Compound	Space group	Theory	Result
SrCdO2	R-3m	a calculation of effective masses (r²SCAN on HSE06's structure, without spin-orbit coupling)	⟨m_h*⟩ 1.33 m_e; conduction-band density of states effective mass 0.29 m_e; minimum directional electron effective mass 0.30 m_e; effective electron mass m_n* in the direction of largest mass 0.31 m_e; splitting between the lowest and next conduction bands at the conduction band minimum 4.42 eV; DOS effective mass m_d* for holes 7.02 m_e
WMo3C4	P-6m2	PBEsol	resistivity ρ at 300 K 8.5 μΩ-cm
Rh2ZnAl	Fm-3m	r2SCAN	resistivity ρ at 300 K 3.2 μΩ-cm
RbGeCl3	R3m	HSE06	E_form -1.37 eV/atom
Lu2Sc2Os	I4/mmm	PBEsol	V/N 22.7 Å³/atom
RbZn4AsP2	P4/mmm	HSE06	magnetic moment per atom 0.00 μ_B/atom
TlScO2	R-3m	r²SCAN+rVV10	magnetic moment per atom 0.00 μ_B/atom
LiYSn	P63mc	r²SCAN+rVV10	magnetic moment per atom 0.00 μ_B/atom
Pb2(SO4)F2	C2/c	HSE06	calculated direct gap E_g^dir 5.14 eV
anatase-type ZrO2	-	r²SCAN+rVV10	pressure derivative of the average refractive index (dn/dP) -0.07 10⁻³ per GPa; highest photoelastic stress coefficient 22.1 per TPa; maximum acousto-optic figure of merit M_2 for longitudinal waves 0.61 10⁻¹⁵ s³/kg; maximum n⁷p²/(ρv) for Brillouin scattering 78.9 10⁻⁹ m² s/kg
LiSH	Ama2	r²SCAN, of the electrons alone, at long wavelengths	index of refraction (n) 1.725; optical birefringence 0.005
CsRbLiAlH6	F-43m	r²SCAN+rVV10	crystallographic density D_x 3.09 g/cm^3; cohesion energy 2.44 eV/atom
CsSbSe2	C2/c	r²SCAN+rVV10	binding energy E_B of the indirect exciton screened by both electronic and ionic polarisation 0.2041 eV; lowest exciton binding energy including phonon screening 0.2041 eV; radius of the lowest-energy exciton including ionic screening 4.5 angstrom; phonon energy at which the cumulative ionic screening reaches 90% of its total 28 meV; relative decrease in lowest-exciton binding energy from ionic screening 38 %
Nb3B5	P-62m	r²SCAN, from the optical spectrum	free-carrier plasma frequency ω_p 3.54 eV
SrCu2GeSe4	I222	r²SCAN+rVV10	magnetic moment per atom 0.00 μ_B/atom
CaPb3Br8	R-3m	HSE06	calculated direct gap E_g^dir 3.45 eV